DFT results

[r2SCAN ΔSCF with a full core hole] H–Si(NH)–Si–NH2 dimers at +1% strain: Si 2p shift of the right atom = 0.51 eV
[Quantum ESPRESSO (PBE, equivalent core)] H–Si–S–Si(O)–H dimers at +1% strain: Si 2p shift of the right atom = 1.16 eV
[r2SCAN ΔSCF with a full core hole] HO-Si-Si(O)-CN dimer configuration at ε = +1%: Si 2p shift of the right atom = 0.94 eV
[VASP (PBE, initial state)] +1%-strained H3C–Si(O)–O–Si–Cl dimer structure: Si 2p shift of the right atom = 1.10 eV
[Quantum ESPRESSO (PBE, equivalent core)] H–Si–CH2–Si–Br surface dimer: Si 2p shift of the right atom = 0.93 eV
[VASP (PBE, initial state)] Cl–Si–Si–Br dimers at +1% strain: Si 2p shift of the right atom = 0.53 eV
[VASP (PBE, half hole)] Cl-Si(O)-Si-Br surface dimer: Si 2p shift of the right atom = 0.57 eV
[Quantum ESPRESSO (PBE, equivalent core)] dimer-reconstructed surface with F–Si–Si(O)–H units, strained by −0.5 percent: Si 2p shift of the right atom = 0.58 eV
[r2SCAN ΔSCF with a full core hole] F–Si(O)–Si–SH dimer under a strain of +1%: Si 2p shift of the right atom = 0.51 eV
[Quantum ESPRESSO (PBE, equivalent core)] F–Si(O)(O)–S–Si–OH dimer under −0.5% strain: Si 2p shift of the right atom = 1.44 eV